{"compound": "low-density non-crystalline InGaZnO4 (mass density 5.24 g/cm³)", "system": "O atom (bonded to 2 In and 1 Zn; 3.13 Å from the defect) at an O vacancy holding one H (charge -1; as H on metal; the missing O was bonded to 2 In and 1 Zn; nearest metals In at 1.6 Å, In at 1.8 Å, Zn at 2.2 Å, Zn at 2.6 Å and In at 3.4 Å)", "method": "HSE06 on r2SCAN geometries", "remark": "such values missed their lab check; a learned potential made the glass; metals trap two of the electrons, and in HSE06 such forms are almost never as stable as charge +1", "quadrupole coupling C_Q of ¹⁷O [MHz]": 5.77}